Calculated properties

With r2SCAN, we obtain for triclinic Pt5Ge (P-1) an absorption cross section per particle volume (C_abs/V) for a small sphere immersed in water, 400 to 700 nm of 15 μm²/μm³ and an absorption cross section per particle volume (C_abs/V) for a small sphere immersed in water, 700 to 1350 nm of 3.8 μm²/μm³.
With r2SCAN, we obtain for rhombohedral Sc8AsSe4S3 (R-3m) a 3d orbital population per Sc atom (occupied states) of 1.9, a centroid of the occupied Sc 3d PDOS (E_F = 0) of -3.34 eV, a 4s orbital population per As atom (occupied states) of 1.5, a centroid of the occupied As 4s PDOS (E_F = 0) of -11.94 eV, a 4p orbital population per As atom (occupied states) of 4.1 and a centroid of the occupied As 4p PDOS (E_F = 0) of -3.68 eV.
With r2SCAN with spin–orbit coupling, we obtain for triclinic C24H23NO5S (P1) a valence-band spin-splitting energy of 0.00 meV and a conduction band spin-splitting energy of 0.00 meV.
Calculations on SmPdSn (Pnma) with r2SCAN yield a 5d orbital population per Sm atom (occupied states) of 2.1, a centroid of the occupied Sm 5d PDOS (E_F = 0) of -2.20 eV, a 4d orbital population per Pd atom (occupied states) of 9.3, a centroid of the occupied Pd 4d PDOS (E_F = 0) of -3.21 eV, a 5s orbital population per Sn atom (occupied states) of 1.3 and a centroid of the occupied Sn 5s PDOS (E_F = 0) of -7.65 eV.
With r2SCAN, we obtain for orthorhombic InNbO4 (Pnc2) a 2p orbital population per O atom (occupied states) of 4.9 and a band center ε_2p − E_VBM of occupied O states of -2.14 eV.
With r2SCAN, we obtain for monoclinic Rb2KPuF6 (C2/m) a m*_DOS (electrons) of 28 m_0, an electron effective density of states (Nc) at 300 K of 3.8e+21 per cm³, an energy separation to the next conduction band of the same spin of 0.05 eV, an exchange splitting between the conduction band minima of the two spin channels of 0.42 eV, a DOS effective mass m*_DOS (holes) of 30 m_0 and a 300 K effective density of valence-band states N_V of 4.1e+21 per cm³.
With r2SCAN, we obtain for hexagonal Ni12Cu2Si7 (P-6) a L* value of 77, a CIELAB a* of 0.00, a CIE b* of 7 and a chroma C* of 7.
With r2SCAN, we obtain for Cr2RuPt9 (P4/mmm) a closest Cr–Pt contact distance of 2.75 Å, a nearest-neighbour Pt–Pt distance of 2.76 Å and a closest Ru–Pt contact distance of 2.76 Å.
With r2SCAN+U, we obtain for triclinic Rb2BaPu3O12 (P-1) a formation enthalpy of -2.53 eV atom⁻¹.
Calculations on tetragonal Ca2Au3InGe4 (P-4m2) with r2SCAN yield a mean imaginary dielectric constant ε₂ due to interband transitions at wavelengths of 800 to 2500 nm of 26.
With r2SCAN+rVV10, we obtain for NH4MgPO4·6H2O (Pmn21) an energy above hull (E_hull) of 0.0 meV atom⁻¹, an energy of cohesion of 3.95 eV atom⁻¹ and a volumetric mass density of 1.75 g/cm3. Experimentally, it has a density of 1.71 g/cm³ (struvite, 298 K).
With r2SCAN+rVV10, we obtain for monoclinic Sc5Te6 (C2/m) a N(E_F) with SOC of 0.58 per eV per atom.
With r2SCAN, we obtain for tetragonal PdAg2Zn (P4/mmm) a V_zz at the Pd nucleus of -4.51 ×10²¹ V/m², a palladium electric field gradient (EFG) asymmetry parameter of 0.00, a size of the Pd NMR quadrupolar coupling C_Q of 72.0 MHz, a highest-frequency Pd NQR line of 21.6 MHz, a V_zz at the Ag nucleus of 5.75 ×10²¹ V/m² and a silver electric field gradient (EFG) asymmetry parameter of 0.86.
Calculations on Ba6N3Se (P21/m) with r2SCAN+rVV10 yield a N(E_F) of 0.10 per eV per atom.
Calculations on tetragonal Cs2PtBr4 (P4/mmm) with r2SCAN shifted to the HSE06 gap with spin–orbit coupling yield a n(0) of 1.77, a high-frequency dielectric constant of 3.12, a RI at 589 nm of 1.81, a Δn (long-wavelength limit) of 0.165, a Δn(589 nm) of 0.190 and an absorption threshold for vertical transitions at α = 1 μm⁻¹ of 4.32 eV.
With r2SCAN, we obtain for trigonal Zr10Al6O (P-31m) a B_0 of 107 GPa.
Calculations on ScMg2In (Cmcm) with r2SCAN (remark: metallic, and in good metals electrons carry most of the heat) yield a B/G of 1.78, a v_l of 4.97 km/s, a shear sound velocity of 2.82 km/s, an average acoustic velocity of 3.13 km/s, a Debye temperature of 334 K and a lower limit of lattice thermal conductivity of 0.76 W/(m·K).
Calculations on tetragonal ZrPd6Sb (P4/mmm) with r2SCAN yield a ρ × λ (worst axis) of 23.1 ×10⁻¹⁶ Ω m².
Calculations on orthorhombic C10H7ClO (Pna2_1) with HSE06 yield a computed direct band gap of 3.37 eV and a computed E_gap with SO coupling of 3.37 eV.
Calculations on K2NiP2 (Cmcm) with r2SCAN yield a Bader volume averaged over K sites of 22.1 Å^3, a Bader volume averaged over Ni sites of 15.1 Å^3 and a Bader volume averaged over P sites of 31.3 Å^3.
Calculations on hexagonal CsPtO3 (P6_3/mmc) with HSE06 yield a maximum magnitude of the atomic-sphere moment μ(Pt) of 0.28 μB and a maximum magnitude of the atomic-sphere moment μ(O) of 0.26 μB.
With r2SCAN+rVV10, we obtain for monoclinic NH4HS2O7 (P2_1/c) a 2p orbital population per O atom (occupied states) of 4.8 and a band center ε_2p − E_VBM of occupied O states of -2.83 eV.
Calculations on BiNi2SnO6 (R3) with HSE06 yield a maximum magnitude of the atomic-sphere moment μ(Ni) of 1.72 μB, a maximum magnitude of the atomic-sphere moment μ(O) of 0.17 μB and a maximum magnitude of the atomic-sphere moment μ(Bi) of 0.10 μB.
With r2SCAN+U, we obtain for SrCuZn2F8 (Cmmm) an energy above hull (E_hull) of 87 meV atom⁻¹ and a volumetric mass density of 4.50 g/cm3.